First-principles data

## SnLa3O (No. 166), chlorine atom occupying an oxygen lattice site (Cl_{O}), substitution level 1/7
DFT-r2SCAN results
length of lattice vector a: 7.229 Å
lattice constant c: 8.841 Å
mean distance between the dopant and its 6 nearest neighbours: 2.727 Å
per-atom volume change ΔV/V0: 2.937 %

## Au4Ni3 (No. 139), gallium atom occupying a gold lattice site (Ga_{Au}) (13-fold site), substitution level 1/20
DFT-PBEsol results
remark: doubtful
degree of spin polarisation around EF: -20.92 %

## TiLiNaTeO6 (No. 146)
LAK results
remark: doubtful: it includes the strain energy of another functional's geometry
ΔH_mix relative to Na2TiTeO6 (R3) and Li2TiTeO6 (R3): 7.736 meV/atom

## CoLa3 (No. 62)
DFT-HSE06 results
remark: doubtful: it includes the strain energy of another functional's geometry
formation enthalpy: 0.07 eV/atom